DFT results

r2SCAN gives Ti4MgS8 (F-43m) a formation energy of -1.6 eV/atom.

r2SCAN gives the (321) surface of Ni12Si (Im-3) a surface energy of 2.2 J/m2.

r2SCAN+rVV10 predicts that CrBi30GdSe40S8 (P1) has a volume of 29 Å³/atom.

r2SCAN gives Cu7KS4 (P1) a formation energy of -0.4 eV/atom.